First-principles data

With DFT-PBEsol, we obtain for Fe$_{3}$Hf$_{4}$V$_{3}$W$_{2}$ [R$\bar{3}$m] a formation energy of -0.17 eV/atom.